At the PBEsol (partly with r2SCAN force constants) + T-matrix and Boltzmann transport level, substitutional rhenium on the silicon site in 3C-SiC (F-43m, No. 216) (charge +1, 2 unpaired electrons, no free-carrier scattering, 1e20 defects/cm³) (remark: the same calculation in r2SCAN missed its lab check on dopants that give free carriers; the defect's scattering is probably a little low; leaves out scattering by the defect's spin or reorientation) shows a lattice thermal conductivity at 300 K (with only the defect's force-constant change) of 321 W/(m K).

According to r2SCAN + T-matrix and Boltzmann transport, substitutional platinum on the gallium site in rhombohedral zinc indium gallium oxide ZnInGaO4 (R3m, No. 160) (ordered model, charge -1, Pt relaxed off the site, no free-carrier scattering, 1e20 defects/cm³, averaged over directions) (remark: this method missed its lab check on dopants that give free carriers; the defect's scattering is probably a little low; the real, disordered material conducts heat much less well) has a lattice thermal conductivity at 300 K (with only the defect's force-constant change) of 19.4 W/(m K).